Calculated properties

[HSE06 hybrid DFT] Hf1 O2 (Pca2₁), Ti-on-Hf substitution neighboring H at an interstitial site (Ti_{Hf}–Hᵢ), charge -3, spin 1, about C1 symmetry, nucleus: O with 3 Hf at 2.04 to 2.32 Å, 1 H at 2.15 Å and 1 Ti at 2.25 Å, 2.25 Å from the atom with the most spin (remark: the electron may be partly the host's own): isotropic ¹⁷O HFCC = 1.94 MHz, anisotropic ¹⁷O hyperfine coupling constant b (A∥ = a + 2b) = -0.54 MHz, ¹⁷O quadrupole coupling constant = 0.51 MHz, asymmetry parameter η = 0.74, site spin magnetisation (Voronoi-cell integration) = 0.029 electrons, s-projected spin magnetization within the atom's PAW sphere = -0.001 electrons